Simulation summary

Crystal & Symmetry & Method & B$_{0}$ [GPa] \\
\hline
Na4OBr2 & I4/mmm & PBE & 25 \\
BaSc(BO$_{3}$)(CO$_{3}$) & P2$_{1}$/m, #11 & r²SCAN & 85 \\